We ran sX-LDA on Mg2GeO4 (Imma) (remark: doubtful: it includes the strain energy of another functional's geometry) and found that its total energy with respect to the Fd-3m structure is 53.75 meV per atom. When InCu2 (I4/mmm) is calculated with r²SCAN (remark: doubtful), the total energy with respect to the Fd-3m structure is 61.99 meV per atom.